crystal & symmetry & case & method & remark & result \\
\hline
SrCaPd2P2 & Pmm2 & - & HISS & - & calculated band gap 0.00 eV \\
Ba2 La1 O6 Ru1 & R$\bar{3}$ & point defect S$_{O}$, 1/18 substitution & HSE06 & not the ground state & calculated largest energy gap near the Fermi level 1.797 eV; calculated electronic gap between occupied and empty levels 1.797 eV; net spin magnetic moment per cell 9 μB; maximum local spin moment 1.880 μB \\
ZrW2O8 & P-3m1 & - & HSE06+BSE & - & binding energy of the lowest zero-momentum exciton 1.157 eV; energy of the lowest optically active exciton 4.081 eV; 589 nm refractive index with excitonic contributions included 2.028 \\
Fe2 Sb3 & R$\bar{3}$c & (10$\bar{1}$1) surface, film thickness 10.4 Å & HISS & - & density of states within about 0.2 eV of the Fermi energy 0.221 states/eV per atom; spin polarization near E$_{F}$ 29.10 %; maximum local spin moment 2.946 μB \\
Ga1 Sc1 Zn2 & P4/mmm & neutral point defect V$_{Ga}$, 32 atoms per supercell & r2SCAN & - & average outward displacement of the defect's nearest neighbors 0.036 Å; max. displacement of host atoms 0.078 Å \\
Ga3 Pd1 Sr2 & P$\bar{6}$m2 & - & PET-MAD-S 1.6 (machine-learned potential) & - & incompressibility 52 GPa \\
Co5NiGa6 & - & (010) film, about 12 Å thick ({110} on the underlying cubic axes) & PBEsol & - & density of states within about 0.2 eV of the Fermi energy 0.559 states/eV per atom; maximum local spin moment 0.000 μB \\
Au1 Y1 & - & (100) slab, approximately 11 Å thick, with Co on the outermost Au sites & HSE06 & - & net magnetic moment μ 0.22 Bohr magnetons per atom \\
In5Ga2Sn4 & C2/m & neutral Ga vacancy, 33-atom cell, from the pure elements & LDA & doubtful: it includes the strain energy of another functional's geometry & formation energy E$_{f}$ 0.34 eV \\
In2Ga8P5Sb5 & Cm & neutral P-on-In antisite (next to 2 P and 2 Sb), 40-atom cell, from the pure elements & r2SCAN+SOC & doubtful: it includes the strain energy of another functional's geometry & formation energy E$_{f}$ 1.99 eV \\
In1 Mg1 Ni2 & P6$_{3}$/mmc & (10$\bar{1}$0) surface, film thickness 3.7 Å & HSE06 & - & calculated band gap 0.00 eV \\
Fe2 Sn13 & P$\bar{1}$ & - & PBEsol & - & mean atomic volume 24.9 A^3/atom \\
Si3 Ti2 V1 & Amm2 & neutral point defect Si$_{Ti}$ (site 1 of 2), 36 atoms per supercell & r2SCAN+D3(BJ)-ATM & - & density of states within about 0.4 eV of the Fermi energy 0.540 states/eV per atom \\
Ge1 Pb4 Te5 & I4 & - & HSE06 & - & mean atomic volume 33.4 A^3/atom \\
Al1 Li1 O2 & I4$_{1}$/amd & - & PBEsol & - & calculated band gap 5.94 eV \\
In3 Se4 & R$\bar{3}$m & point defect Mg$_{In}$ (3-fold site), 1/12 substitution & rVV10 & - & density of states within about 0.4 eV of the Fermi energy 0.161 states/eV per atom \\